First-principles data

| Compound | Symmetry | Case | measured | Theory | Remark | Result |
|---|---|---|---|---|---|---|
| orthorhombic Fe<sub>4</sub>TeSO<sub>12</sub> | Cmmm | - | - | HSEsol | - | magnetization M 0.6 μB/atom |
| rhombohedral Ti<sub>3</sub>HfCN<sub>3</sub> | R3m | - | - | PET-OMat-S (machine-learned potential) | - | softest optical mode frequency at q = 0 (negative if unstable) 114.0 cm^-1 |
| HgZnTe2 | R-3m | on the lattice of PbZnTe2 | - | DFT-PBEsol | - | DOS within ~0.2 eV of E<sub>F</sub> 0.665 states/eV per atom; avg. Fermi velocity v<sub>F</sub> 5.638 10⁵ m/s |
| hexagonal KCa<sub>4</sub>AsO<sub>3</sub> | P-6m2 | - | - | DFT-r2SCAN | - | average volume per atom 24 Å3/atom |
| monoclinic Nb<sub>2</sub>W<sub>3</sub>C<sub>2</sub>N<sub>3</sub> | Pm | (010) in-plane biaxial strain of +3% | - | PET-OMat-S (machine-learned potential) | - | average volume per atom 11 Å3/atom |
| trigonal In<sub>3</sub>GaAl<sub>2</sub>N<sub>6</sub> | P3m1 | under biaxial strain of +1.5% in the (10-10) plane, other dimensions fixed | - | DFT-PBEsol | doubtful: the gap is so narrow that the bands may be crossed or inverted | calculated electronic band gap 0.1 eV |
| Ag | Fm-3m | +2.4% uniaxial strain along [110] | - | SCC-DFTB (tight binding) | - | elastic strain energy 1.540 meV/atom; applied uniaxial stress (σ > 0 for tension) 1.073 GPa |
| monoclinic FeCr<sub>2</sub>S<sub>2</sub>Se<sub>2</sub> | C2/m | (001) in-plane biaxial strain of +1.6% | - | revPBE | - | DOS within ~0.2 eV of E<sub>F</sub> 0.525 states/eV per atom; spin polarisation near the Fermi level 87.42 %; maximum local spin moment 3.139 μ_B |
| orthorhombic GeSiO<sub>3</sub> | Amm2 | - | - | DFT-r2SCAN | doubtful: it includes the strain energy of another functional's geometry | E<sub>form</sub> -2.0 eV per atom |
| Ti3Sn | Fm-3m | - | - | DFT-PBE | - | average volume per atom 18 Å3/atom |
| orthorhombic Cd<sub>2</sub>MnS<sub>3</sub> | Imm2 | - | - | DFT-PBEsol | - | magnetization M 0.8 μB/atom |
| monoclinic ordered Ta<sub>0.5</sub>Nb<sub>0.5</sub>N | Pm | (001) in-plane biaxial strain of +1% | - | DFT-PBE | - | DOS within ~0.4 eV of E<sub>F</sub> 0.085 states/eV per atom; elastic strain energy 4.707 meV/atom; average in-plane stress (σ<sub>xx</sub> + σ<sub>yy</sub>)/2 (tensile > 0) 7.032 GPa |
| trigonal TaSnSe<sub>4</sub> | P-3m1 | - | - | r2SCAN+rVV10 | doubtful: it includes the strain energy of another functional's geometry | E<sub>form</sub> -0.6 eV per atom |
| monoclinic FeCr<sub>2</sub>Se<sub>4</sub> | C2/m | (010) in-plane biaxial strain of -3% | - | MACE-MPA-0 (machine-learned potential) | - | average volume per atom 18 Å3/atom |
| tetragonal BaReBi<sub>2</sub> | I-4m2 | - | - | revPBE | - | DOS within ~0.2 eV of E<sub>F</sub> 0.813 states/eV per atom |
| orthorhombic Sb<sub>2</sub>Se<sub>3</sub> | Pnma | - | band gap = 1.2 eV (orthorhombic, 0 K, approximate) | HSE06@PBE | doubtful: the k-points may have missed a band edge, or a crossing of bands | calculated electronic band gap 1.2 eV |